Computed values

* monoclinic InSiTe3 in C2/m, holes: HSE06+SOC thermopower S with 1e+18 carriers/cm³ at 300 K 410 μV/K, thermopower S with 1e+19 carriers/cm³ at 300 K 224 μV/K, thermopower S with 1e+20 carriers/cm³ at 300 K 114 μV/K, thermopower S with 1e+21 carriers/cm³ at 300 K 47 μV/K
* trigonal Ba4Nb2O9 in P-3m1, holes: r²SCAN+SOC thermopower S with 1e+18 carriers/cm³ at 300 K 690 μV/K, thermopower S with 1e+19 carriers/cm³ at 300 K 492 μV/K, thermopower S with 1e+20 carriers/cm³ at 300 K 301 μV/K, thermopower S with 1e+21 carriers/cm³ at 300 K 152 μV/K
* tetragonal Ta2CrB2 in P4/mbm, electron carriers: r²SCAN+SOC (remark: The undoped crystal's own electrons and holes change the coefficient by 10 μV/K or more up to 10²¹ per cm³ at 300 K, up to 10²¹ at 600 K and up to 10²¹ at 900 K, and the second set's often at heavier doping and lower temperature too. Those values, of which some even have their sign reversed, hang on the overlap, and on giving electrons and holes the same relaxation time. r2SCAN can close a real gap) thermopower S with 1e+18 carriers/cm³ at 300 K 5 μV/K, thermopower S with 1e+19 carriers/cm³ at 300 K 5 μV/K, thermopower S with 1e+20 carriers/cm³ at 300 K 4 μV/K, thermopower S with 1e+21 carriers/cm³ at 300 K -7 μV/K
* monoclinic LaBi5O9 in Cm, electron carriers: r²SCAN+SOC thermopower S with 1e+18 carriers/cm³ at 300 K -575 μV/K, thermopower S with 1e+19 carriers/cm³ at 300 K -377 μV/K, thermopower S with 1e+20 carriers/cm³ at 300 K -181 μV/K, thermopower S with 1e+21 carriers/cm³ at 300 K -37 μV/K
* rhombohedral MgPtO3 in R3c, holes: r²SCAN+SOC (remark: The undoped crystal's own electrons and holes change the coefficient by 10 μV/K or more up to 10¹⁸ per cm³ at 900 K, and the second set's often at heavier doping and lower temperature too. Those values hang on the gap, and on giving electrons and holes the same relaxation time. r2SCAN usually makes a gap too narrow. HSE06 gives these bands a gap of 2.71 eV) thermopower S with 1e+18 carriers/cm³ at 300 K 692 μV/K, thermopower S with 1e+19 carriers/cm³ at 300 K 494 μV/K, thermopower S with 1e+20 carriers/cm³ at 300 K 299 μV/K, thermopower S with 1e+21 carriers/cm³ at 300 K 124 μV/K
* monoclinic Al3AsTe3 in Cm, electron carriers: HSE06+SOC thermopower S with 1e+18 carriers/cm³ at 300 K -467 μV/K, thermopower S with 1e+19 carriers/cm³ at 300 K -273 μV/K, thermopower S with 1e+20 carriers/cm³ at 300 K -112 μV/K, thermopower S with 1e+21 carriers/cm³ at 300 K -36 μV/K
* rock-salt KCl in Fm-3m, electrons: HSE06+SOC thermopower S with 1e+18 carriers/cm³ at 300 K -388 μV/K, thermopower S with 1e+19 carriers/cm³ at 300 K -199 μV/K, thermopower S with 1e+20 carriers/cm³ at 300 K -61 μV/K
* monoclinic C6H4CdN4S2 in P21/m, holes: HSE06+SOC thermopower S with 1e+18 carriers/cm³ at 300 K 657 μV/K, thermopower S with 1e+19 carriers/cm³ at 300 K 459 μV/K, thermopower S with 1e+20 carriers/cm³ at 300 K 267 μV/K, thermopower S with 1e+21 carriers/cm³ at 300 K 105 μV/K
* orthorhombic Ba2PtH6 in Cmce, holes: r²SCAN+SOC thermopower S with 1e+18 carriers/cm³ at 300 K 738 μV/K, thermopower S with 1e+19 carriers/cm³ at 300 K 540 μV/K, thermopower S with 1e+20 carriers/cm³ at 300 K 340 μV/K, thermopower S with 1e+21 carriers/cm³ at 300 K 132 μV/K
* langasite-type Sr3Al3NbSi2O14, electron carriers: r²SCAN+SOC (remark: The electrons are so heavy that they may hop rather than move in bands, which the calculation assumes) thermopower S with 1e+18 carriers/cm³ at 300 K -792 μV/K, thermopower S with 1e+19 carriers/cm³ at 300 K -594 μV/K, thermopower S with 1e+20 carriers/cm³ at 300 K -394 μV/K, thermopower S with 1e+21 carriers/cm³ at 300 K -186 μV/K
* orthorhombic SrCa3Ge2 in Pmc21, electron carriers: HSE06+SOC thermopower S with 1e+18 carriers/cm³ at 300 K -352 μV/K, thermopower S with 1e+19 carriers/cm³ at 300 K -168 μV/K, thermopower S with 1e+20 carriers/cm³ at 300 K -62 μV/K, thermopower S with 1e+21 carriers/cm³ at 300 K -41 μV/K
* β-TeI, holes: r²SCAN+SOC (remark: The undoped crystal's own electrons and holes change the coefficient by 10 μV/K or more up to 10¹⁸ per cm³ at 600 K and up to 10¹⁹ at 900 K, and the second set's often at heavier doping and lower temperature too. Those values, of which some even have their sign reversed, hang on the gap, and on giving electrons and holes the same relaxation time. r2SCAN usually makes a gap too narrow. HSE06 gives these bands a gap of 1.11 eV) thermopower S with 1e+18 carriers/cm³ at 300 K 594 μV/K, thermopower S with 1e+19 carriers/cm³ at 300 K 396 μV/K, thermopower S with 1e+20 carriers/cm³ at 300 K 204 μV/K, thermopower S with 1e+21 carriers/cm³ at 300 K 61 μV/K
* tetragonal BaSr2AlO4F in I4/mcm, electron carriers: HSE06+SOC thermopower S with 1e+18 carriers/cm³ at 300 K -422 μV/K, thermopower S with 1e+19 carriers/cm³ at 300 K -244 μV/K, thermopower S with 1e+20 carriers/cm³ at 300 K -139 μV/K, thermopower S with 1e+21 carriers/cm³ at 300 K -53 μV/K
* orthorhombic BaMgH4 in Cmcm, holes: r²SCAN+SOC thermopower S with 1e+18 carriers/cm³ at 300 K 426 μV/K, thermopower S with 1e+19 carriers/cm³ at 300 K 234 μV/K, thermopower S with 1e+20 carriers/cm³ at 300 K 82 μV/K, thermopower S with 1e+21 carriers/cm³ at 300 K 22 μV/K
* monoclinic La4N2Te2Se in C2/m, electron carriers: r²SCAN+SOC (remark: The undoped crystal's own electrons and holes change the coefficient by 10 μV/K or more up to 10¹⁸ per cm³ at 900 K, and the second set's often at heavier doping and lower temperature too. Those values hang on the gap, and on giving electrons and holes the same relaxation time. r2SCAN usually makes a gap too narrow. HSE06 gives these bands a gap of 1.21 eV) thermopower S with 1e+18 carriers/cm³ at 300 K -573 μV/K, thermopower S with 1e+19 carriers/cm³ at 300 K -375 μV/K, thermopower S with 1e+20 carriers/cm³ at 300 K -184 μV/K, thermopower S with 1e+21 carriers/cm³ at 300 K -35 μV/K
* hexagonal ZnTe in P63mc, holes: r²SCAN+SOC thermopower S with 1e+18 carriers/cm³ at 300 K 448 μV/K, thermopower S with 1e+19 carriers/cm³ at 300 K 257 μV/K, thermopower S with 1e+20 carriers/cm³ at 300 K 94 μV/K, thermopower S with 1e+21 carriers/cm³ at 300 K 25 μV/K
* monoclinic SrP2O6 in P21/c, electron carriers: HSE06+SOC thermopower S with 1e+18 carriers/cm³ at 300 K -405 μV/K, thermopower S with 1e+19 carriers/cm³ at 300 K -214 μV/K, thermopower S with 1e+20 carriers/cm³ at 300 K -68 μV/K
* hexagonal BaAgBi in P63/mmc, holes: r²SCAN+SOC (remark: The undoped crystal's own electrons and holes change the coefficient by 10 μV/K or more up to 10¹⁹ per cm³ at 300 K, up to 10¹⁹ at 600 K and up to 10²⁰ at 900 K, and the second set's often at heavier doping and lower temperature too. Those values, of which some even have their sign reversed, hang on the overlap, and on giving electrons and holes the same relaxation time. r2SCAN can close a real gap) thermopower S with 1e+18 carriers/cm³ at 300 K -13 μV/K, thermopower S with 1e+19 carriers/cm³ at 300 K 51 μV/K, thermopower S with 1e+20 carriers/cm³ at 300 K 38 μV/K
* monoclinic ZnC2O4 in P21/c, electron carriers: HSE06+SOC thermopower S with 1e+18 carriers/cm³ at 300 K -743 μV/K, thermopower S with 1e+19 carriers/cm³ at 300 K -544 μV/K, thermopower S with 1e+20 carriers/cm³ at 300 K -348 μV/K, thermopower S with 1e+21 carriers/cm³ at 300 K -161 μV/K
* trigonal Mg2ZnP2 in P3m1, holes: HSE06+SOC thermopower S with 1e+18 carriers/cm³ at 300 K 444 μV/K, thermopower S with 1e+19 carriers/cm³ at 300 K 252 μV/K, thermopower S with 1e+20 carriers/cm³ at 300 K 101 μV/K, thermopower S with 1e+21 carriers/cm³ at 300 K 52 μV/K
* monoclinic Li2PtO3 in C2/m, electron carriers: r²SCAN+SOC thermopower S with 1e+18 carriers/cm³ at 300 K -603 μV/K, thermopower S with 1e+19 carriers/cm³ at 300 K -406 μV/K, thermopower S with 1e+20 carriers/cm³ at 300 K -215 μV/K, thermopower S with 1e+21 carriers/cm³ at 300 K -78 μV/K
* monoclinic Ga3AsS3 in Cm, electron carriers: HSE06+SOC thermopower S with 1e+18 carriers/cm³ at 300 K -292 μV/K, thermopower S with 1e+19 carriers/cm³ at 300 K -126 μV/K, thermopower S with 1e+20 carriers/cm³ at 300 K -62 μV/K
* tetragonal TaN in I41md, holes: r²SCAN+SOC (remark: The undoped crystal's own electrons and holes change the coefficient by 10 μV/K or more up to 10¹⁸ per cm³ at 600 K and up to 10¹⁹ at 900 K, and the second set's often at heavier doping and lower temperature too. Those values hang on the gap, and on giving electrons and holes the same relaxation time. r2SCAN usually makes a gap too narrow. HSE06 gives these bands a gap of 0.75 eV) thermopower S with 1e+18 carriers/cm³ at 300 K 328 μV/K, thermopower S with 1e+19 carriers/cm³ at 300 K 149 μV/K, thermopower S with 1e+20 carriers/cm³ at 300 K 47 μV/K
* Sn(BF4)2 in C2/m, holes: r²SCAN+SOC thermopower S with 1e+18 carriers/cm³ at 300 K 693 μV/K, thermopower S with 1e+19 carriers/cm³ at 300 K 494 μV/K, thermopower S with 1e+20 carriers/cm³ at 300 K 296 μV/K, thermopower S with 1e+21 carriers/cm³ at 300 K 106 μV/K